Calculated properties

Within PBEsol on HSE06 geometries, the complex formed by a substitutional beryllium impurity at the gallium site and an interstitial fluorine atom in GaN (charge -1, spin 1/2, about Cs symmetry, nucleus: Ga with 4 N at 1.87 to 1.96 Å, 1.87 Å from the atom with the most spin) is found to have a C_Q(⁶⁹Ga) of 20.0 MHz and a net spin within the atom's Voronoi cell of -0.002 electrons.
A substitutional strontium impurity at the gallium site in monoclinic Ga2O3 (charge +1, spin 1, on the Ga site with 6 O at a mean 2.00 Å, about Cs symmetry, nucleus: Ga with 4 O at 1.81 to 1.89 Å, 1.89 Å from the atom with the most spin, mean of 2 alike) was studied in r²SCAN on HSE06 geometries (remark: a lower, rearranged state exists), where its C_Q(⁶⁹Ga) equals 21.3 MHz and its net spin within the atom's Voronoi cell equals -0.004 electrons.